| Crystal | Symmetry | Functional | Total magnetic moment per atom [μ_B/atom] |
|---|---|---|---|
| tetragonal CuAlCl4 | P-42c | r2SCAN+rVV10 | 0.00 |
| tetragonal La4AlN3 | I4mm | r²SCAN | 0.00 |